r2SCAN + spin-orbit coupling gives orthorhombic Mn₄BiSb₃ (Pmm2) a magneto-crystalline anisotropy energy density K_MCA of 1.49 MJ/m³, a MCA energy of 0.42 meV per magnetic atom, an anisotropy field of 3.8 T, a hardness parameter κ of 1.38, a theoretical maximum energy product of 196 kJ/m³ and a spin-only saturation magnetization μ₀M_s of 0.99 T.
r2SCAN shifted to the HSE06 gap predicts that LaTc3O12 (R3c) has an optical absorption edge at 1 μm⁻¹ (direct transitions only) of 4.89 eV, a calculated absorption onset relative to the band gap of 0.00 eV, an optical absorption edge at 10 μm⁻¹ (direct transitions only) of 4.94 eV, an absorption coefficient at 589 nm from direct transitions of 0.00 per μm and a η_max of an ideal 0.5 μm thick solar cell (direct transitions only) of 0.0 %.
r2SCAN+U gives trigonal KCrW₂O₈ (P3̄m1) a Weiss temperature of -11 K.
r2SCAN gives SrPdCu2Ga4 (R-3m) an avg. Bader charge (Sr) of 1.36 e, an avg. Bader charge (Pd) of -0.64 e, an avg. Bader charge (Cu) of -0.27 e and an avg. Bader charge (Ga) of -0.05 e.
r2SCAN gives SrAg8In4 (I4/mmm) a Sr 4d projected DOS at the Fermi level (states/eV per Sr atom) of 0.61, an Ag 4d projected DOS at the Fermi level (states/eV per Ag atom) of 0.047, an In 5s projected DOS at the Fermi level (states/eV per In atom) of 0.086 and an In 5p projected DOS at the Fermi level (states/eV per In atom) of 0.46.
r2SCAN+U gives tetragonal NiPtO₄ (I4₁md) an ε_1 at 633 nm of 0.76 and an ε_2 at 633 nm of 5.3.
r2SCAN predicts that Ca2NiRh3Ge4 (P-4m2) has a Ca 3d projected DOS at the Fermi level (states/eV per Ca atom) of 0.40, a Ni 3d projected DOS at the Fermi level (states/eV per Ni atom) of 0.58, a Rh 4d projected DOS at the Fermi level (states/eV per Rh atom) of 0.63, a Ge 4s projected DOS at the Fermi level (states/eV per Ge atom) of 0.050 and a Ge 4p projected DOS at the Fermi level (states/eV per Ge atom) of 0.48.
r2SCAN predicts that orthorhombic SrNi₂In₃ (Cmcm) has a free-carrier plasma frequency of 3.71 eV, a square root of the mean-square Fermi velocity of 4.37 ×10⁵ m/s, a ρ_0 × λ of 17.1 ×10⁻¹⁶ Ω m², a min. plasma freq. of 3.18 eV, a largest principal plasma frequency of 4.16 eV and a resistivity–mean free path product along the best axis of 14.2 ×10⁻¹⁶ Ω m².
r2SCAN+rVV10 gives tetragonal Ba₂Pt₃AgBi₄ (P4̄m2) a calculated density of 11.3 g/cm3.
r2SCAN+U+rVV10 shifted to the HSE06 gap gives monoclinic KMoOCl₄ (P2₁/c) a refractive index n (λ → ∞) of 1.93, a high-frequency dielectric constant of 3.74, a n at 589 nm of 2.01, a long-wavelength refractive-index anisotropy of 0.049, a 589 nm birefringence of 0.077 and a constringence of 15.
r2SCAN predicts that orthorhombic RbFeTiS₃ (Cmcm) has an avg. Bader charge (Rb) of 0.83 e, an avg. Bader charge (Fe) of 0.93 e, an avg. Bader charge (Ti) of 1.69 e and an avg. Bader charge (S) of -1.15 e.
HSE06 gives monoclinic NiPdO₃ (C2/c) a calculated E_g of 1.7 eV.
r2SCAN predicts that orthorhombic CaCo₂Ga₃ (Cmcm) has a formation energy per atom of -0.3 eV/atom.
r2SCAN shifted to the HSE06 gap gives V2Co2GaSb (I-42d) a refractive index for 589 nm light polarised normal to the c axis of 8.78 and a real part of the refractive index for E ∥ c at 589 nm of 8.32.
r2SCAN+U predicts that rhombohedral MgTiMo(PO₄)₃ (R3c) has a Ti 3d orbital occupancy per atom of 1.9, a mean energy of the filled titanium 3d states measured from the valence band edge of -5.74 eV, a Mo 4d orbital occupancy per atom of 4.0, a mean energy of the filled molybdenum 4d states measured from the valence band edge of -2.97 eV, a P 3p orbital occupancy per atom of 1.0 and a mean energy of the filled phosphorus 3p states measured from the valence band edge of -7.12 eV.
r2SCAN gives tetragonal Ni₉Pt₂Cu (P4/mmm) a platinum site moment of 0.37 Bohr magnetons.
r2SCAN predicts that rhombohedral Ba₂Pt₆GeB (R3̄m) has a principal component of the electric field gradient at the barium site of -3.92 ×10²¹ V/m², a Ba quadrupolar asymmetry parameter η_Q of 0.00, a magnitude of the Ba quadrupole coupling constant of 22.4 MHz, a Ba NQR frequency ν_NQR (highest line) of 11.2 MHz, a principal component of the electric field gradient at the germanium site of -10.3 ×10²¹ V/m² and a Ge quadrupolar asymmetry parameter η_Q of 0.00.
HSE06 predicts that cubic Cs₄OsH₆ (Im3̄m) has a calculated E_g of 0.0 eV.
r2SCAN predicts that cubic Ba₂InSbO₆ (Fm3̄m) has an O NQR frequency ν_NQR (highest line) of 2.03 MHz.
r2SCAN gives monoclinic Ba₂Pt₆SnP (C2/m) a bulk modulus B of 109 GPa.
r2SCAN gives Sc3Cu3Sb4 (I-43d) a Sb 5p orbital occupancy per atom of 3.9 and a mean energy of the filled antimony 5p states measured from the valence band edge of -3.14 eV.
r2SCAN gives tetragonal Pd₃AgAu₄ (I4/mmm) a mean Pd Bader volume of 15.4 Å^3, a mean Ag Bader volume of 14.9 Å^3 and a mean Au Bader volume of 17.6 Å^3.
r2SCAN predicts that tetragonal ordered CaCu₂In₀.₅Ga₁.₅ (P4̄m2) has a reflectivity (450 nm) of 65 %, a reflectivity (550 nm) of 72 %, a reflectivity (633 nm) of 70 % and a reflectivity (650 nm) of 69 %.
r2SCAN+rVV10 predicts that orthorhombic CsCeCdS₃ (Cmcm) has a total magnetic moment per atom of 0.0 μ_B/atom.